Hg4S2SeTe(010) slab (Cm), 8.6 Å thick layer by DFT-PBEsol -> surface energy γ 0.15 J/m2
NiVP(110) slab (F-43m), 9.5 Å thick layer by PET-OMat-S (machine-learned potential) -> surface energy γ 1.23 J/m2
Fe4ScY (F-43m), neutral Y monovacancy, vs. pure elements, 24 atoms/cell by MACE-MPA-0 (machine-learned potential) -> E_f 2.44 eV
diindium pentatelluride (Cmc2_1), sheet, 2-layer stack by HSE06@PBE -> calculated electronic band gap 1.41 eV
orthorhombic magnesium silicon nitride(010) slab (Pna2_1), 6.5 Å thick layer by DFT-PBEsol -> surface energy γ 2.11 J/m2
BeLiAs(100) slab (P4/nmm), 7.5 Å thick layer by SCAN -> calculated electronic band gap 1.64 eV
PdRu3 (Pm-3m) by DFT-PBEsol -> density 12.50 g/cc, mean nearest-neighbor separation 2.680 Å, a-axis lattice constant 3.790 Å, avg. distance from Pd to its 12 NNs 2.680 Å, avg. distance from Ru to its 12 NNs 2.680 Å
AlNb4Te8(001) slab (F-43m), 11.2 Å thick layer by revPBE (remark: doubtful: it includes the strain energy of another functional's geometry) -> surface energy γ 0.19 J/m2
NiO8ICl (R3), sheet, 1 ML by r²SCAN+rVV10 (remark: doubtful) -> E_vac − E_CBM 6.55 eV
WTiN2 (Cm), neutral Ti monovacancy (site 1 of 2), vs. pure elements, 24 atoms/cell by PET-MAD-S 1.6 (machine-learned potential) -> E_f 3.67 eV
pyrite-type ruthenium dioxide(110) slab, 6.8 Å thick layer by DFT-r2SCAN -> density of electronic states g(E) within roughly 0.2 eV on either side of the Fermi level 0.578 states/eV per atom
PtSnS4 (P2/m) by PBE+D3(BJ) (remark: without LO-TO splitting) -> highest-frequency Γ mode without LO–TO splitting 333 1/cm
AlGaIn2Se6 (Cm), sheet, 1 ML by PBE+D3(BJ) -> ΔEf -0.48 eV/atom
zincblende aluminum antimonide(110) slab, 13.2 Å thick layer by PET-OMAD-S (machine-learned potential) -> surface energy γ 0.61 J/m2
Al2InN2P (P3m1) by DFT-r2SCAN -> density of electronic states g(E) within roughly 0.4 eV on either side of the Fermi level 0.056 states/eV per atom
Al6GaSiAs8 (Pmm2), distant pair by PBE+D3(BJ) (remark: doubtful: it includes the strain energy of another functional's geometry) -> energy change ΔE on forming the pair from isolated defects -0.275 eV
Cs2PbSnBr5Cl (Amm2) by PET-OMAD-S (machine-learned potential) (remark: doubtful: the cell and its end members may not have kept one structure) -> enthalpy of mixing ΔH_mix from the P4/mmm end members Cs2PbSnBr6 and Cs2PbSnCl6 0.196 meV atom⁻¹
Si2CGe (R3m) by DFT-PBE (remark: doubtful: it includes the strain energy of another functional's geometry) -> ΔEf 0.36 eV/atom
GaIn4P5 (Imm2) by DFT-PBEsol (remark: doubtful) -> direction-averaged optical dielectric constant 11.64, orientationally averaged refractive index in the long-wavelength limit 3.412
TaWTe4 (P-6m2), substitutional Sc impurity at the W site, 25% Sc-doped by LAK -> density of electronic states g(E) within roughly 0.4 eV on either side of the Fermi level 0.556 states/eV per atom
α-NaS (P-62m), (10-10) surface, 17.6 Å film by PET-OMAD-S (machine-learned potential) -> surface energy γ 0.47 J/m2
Pt2HfS5Te (Cm) by r²SCAN+D3(BJ) -> avg. distance from S to its 3 NNs 2.435 Å
Al6Co (Immm) by PET-OMat-S (machine-learned potential) -> average volume per atom 14.9 Å³ per atom
BiNbLi2O6(11-20) slab (R-3), 7.9 Å thick layer by DFT (LDA) -> calculated electronic band gap 0.77 eV